First-principles data

Task: estimate the DFT-PBEsol result for a single Au adatom on Si(111), with one CH3 on each top Si atom (unreacted with the surface) (remark: the same calculation in r2SCAN+rVV10 missed its lab check; may include a change of the surface itself).
Answer: energy released on adsorbing a free atom from vacuum (positive if exothermic) 0.48 eV

Q: What does r2SCAN+rVV10 give for a single Ru adatom on graphene (unreacted with the surface) (remark: this method missed its lab check)?
A: The energy released on adsorbing a free atom from vacuum (positive if exothermic) is 1.40 eV.